{"compound": "AlSr2Si2", "space_group": "C2/m, No. 12", "method": "r2SCAN", "λ_dip (reflectance) [nm]": 730, "reflectivity at the bottom of the spectral dip [%]": 33}
{"compound": "Sr2CaTeO6", "space_group": "Fm-3m", "method": "r2SCAN", "average Sr Bader charge [e]": 1.66, "average Ca Bader charge [e]": 1.57, "average Te Bader charge [e]": 3.48, "average O Bader charge [e]": -1.39}
{"compound": "Zn2Cu7Y3", "space_group": "R-3m, No. 166", "method": "r2SCAN", "atomic volume [A^3/atom]": 16.0}
{"compound": "Ni2MgLa2", "space_group": "P4/mbm, No. 127", "method": "r2SCAN", "E_form [eV/atom]": -0.25}